Within PET-MAD-S 1.6 (machine-learned potential), TlLi₂Cl₃ (Immm) is found to have a shear modulus (VRH average) of 13.12 GPa, a polycrystalline Young's modulus (Hill) of 34.02 GPa, a VRH Poisson's ratio of 0.297, a polycrystalline longitudinal sound velocity of 3.375 km/s, an aggregate shear-wave velocity VS of 1.814 km/s and a Debye temperature from elastic wave velocities of 213.5 K. Within B3LYP, Sn₂ZnMgO₆ (Imm2) is found to have a shear modulus (VRH average) of 28.36 GPa, a polycrystalline Young's modulus (Hill) of 76.35 GPa, a max. Γ phonon freq. (computed cell) of 747.4 cm^-1, a ΔH_mix relative to ZnSnO₃ (Amm2) and MgSnO₃ (Amm2) of 0.277 meV/atom, a VRH Poisson's ratio of 0.346 and a polycrystalline longitudinal sound velocity of 5.416 km/s.